Computed values

## Ba3Pb2S6Sn (space group C2)
ωB97X results
remark: doubtful: it includes the strain energy of another functional's geometry
Ba5SnS6–Pb5SnS6 mixing energy (C2/m endmembers as reference): -21.91 meV per atom